{"formula": "gas-phase dissociative electron attachment e⁻ + SnMe2(vinyl) → SnMe2 + C2H3⁻", "xc": "B2GP-PLYP-D3(BJ)//ωB97X-D3(BJ)", "remark": "not checked against measurements", "thermochemical threshold E_th(0 K) [eV]": 1.40}
{"formula": "the gas-phase dissociative electron attachment e⁻ + Si(vinyl)Cl → SiCl + C2H3⁻", "xc": "r2SCAN-D4//ωB97X-D3(BJ)", "remark": "not checked against measurements", "thermochemical threshold E_th(0 K) [eV]": 2.89}
{"formula": "gas-phase negative-ion formation process RhCl + e⁻ → Cl⁻ + Rh", "xc": "B2GP-PLYP-D3(BJ)//ωB97X-D3(BJ)", "remark": "not checked against measurements; a ground state's spin is unsure; an atom's spin-orbit lowering may be too small", "thermochemical threshold E_th(0 K) [eV]": -0.04}
{"formula": "gas-phase ion-pair formation e⁻ + Ge(OEt)2 → Ge(OEt)⁺ + OEt⁻ + e⁻", "xc": "r2SCAN-D4//ωB97X-D3(BJ)", "remark": "not checked against measurements", "thermochemical threshold E_th(0 K) [eV]": 8.71}